InGaZnO<sub>4</sub> in a low-density amorphous state at 5.53 g/cm³, O atom (neighbours Ga at 1.86 Å (which has 4 O), Zn at 2.01 Å (3 O), Zn at 2.04 Å (4 O), In at 2.56 Å (6 O); 2.45 Å from the defect) at an O vacancy (charge +2; the missing O was bonded to 2 Ga and 2 Zn; nearest metals Zn at 2.1 Å, Ga at 2.3 Å, Ga at 2.4 Å, Zn at 2.4 Å and Ga at 2.9 Å); DFT (r2SCAN) (remark: such values missed their lab check; a learned potential made the glass); C_Q(¹⁷O): 4.78 MHz; η<sub>Q</sub>: 0.47